First-principles data

| crystal | symmetry | functional | remark | result |
|---|---|---|---|---|
| NbMnAs | Pnma | r2SCAN | - | C44 96.1 GPa; C55 75.1 GPa; C66 129 GPa |
| NiPt3O8 | R-3m | r2SCAN+rVV10 | - | density of states effective mass for electrons 7.7 m₀; N_c at 300 K 5.3e+20 cm^-3; energy offset of the second conduction band from the first 0.20 eV; hole mass 4.9 m₀; m_dh* 15 m₀; effective DOS N_v (T = 300 K) 1.5e+21 cm^-3 |
| Zr2NiAl3 | R-3m | r2SCAN | - | C_abs/V of a small sphere in water (400–700 nm) 15 μm²/μm³; C_abs/V of a small sphere in water (700–1350 nm) 4.9 μm²/μm³ |
| Cu2HgSnTe2Se2 | Fmm2 | r2SCAN+rVV10 | - | shear modulus G 19.8 GPa; tensile modulus 53.2 GPa; Poisson's ratio σ 0.34; density 6.61 g/cm^3; bulk modulus (K) 56.4 GPa; Ranganathan–Ostoja-Starzewski anisotropy index 0.87 |
| BaPt4In | F-43m | r2SCAN | - | nearest-neighbour spacing d(Pt–Pt) 2.74 Å; d_NN(Ba–Pt) 3.23 Å; d_NN(Pt–In) 3.23 Å |
| AcAlNpO6 | P312 | r2SCAN+U | - | saturation magnetisation μ_0M_s 0.089 T |
| C12H5Cl2N5O7 | P-1 | HSE06 | - | calculated minimum direct energy gap 3.09 eV; calculated band gap in the presence of spin-orbit coupling 3.05 eV |
| κ-Al2O3 | - | r2SCAN | - | VB1–VB2 splitting 0.00 eV |
| Hf2ZrPd3 | P4/mmm | r2SCAN | - | N(E_F) including spin-orbit coupling 0.76 per eV per atom |
| MnGeO | Pmn21 | r2SCAN | - | Ge NQCC (absolute value) 73.9 MHz; highest pure quadrupole resonance frequency of germanium 12.2 MHz; EFG tensor eigenvalue V_zz for O 4.49 ×10²¹ V/m²; asymmetry parameter of the electric field gradient at O 0.71; O NQCC (absolute value) 2.78 MHz; highest pure quadrupole resonance frequency of oxygen 0.771 MHz |
| Sc5Ir2In4 | Pbam | r2SCAN | - | heat of formation -0.78 eV atom⁻¹ |
| Ti5Co | P63/mmc | r2SCAN | metallic, and in good metals electrons carry most of the heat | ratio of bulk to shear moduli (K/G) 2.36; speed of sound (longitudinal) 6.10 km s⁻¹; shear wave velocity 3.17 km s⁻¹; average sound velocity 3.55 km s⁻¹; Debye temperature θ_D 420 K; minimum lattice contribution to the thermal conductivity 1.1 W/m·K |
| ScRuSbO6 | P42nm | r2SCAN | - | mean atomic volume 11.4 Å³/atom |
| C7H6O4S | P21/c | r2SCAN+rVV10 | - | average electron effective mass 5.30 m₀ |
| CdSnSbAs | I212121 | r2SCAN+rVV10 | - | 4d-projected electron count per Cd site in the occupied bands 10; occupied Cd 4d band centre relative to E_F -8.80 eV; 5s-projected electron count per Sn site in the occupied bands 1.4; occupied Sn 5s band centre relative to E_F -8.09 eV; 5p-projected electron count per Sn site in the occupied bands 2.3; 5s-projected electron count per Sb site in the occupied bands 1.7 |
| ordered CaSn0.5Ge0.5N2 | Pmn21 | r2SCAN | - | d_NN(Ge–N) 1.85 Å; d_NN(Sn–N) 2.02 Å; d_NN(Ca–N) 2.26 Å |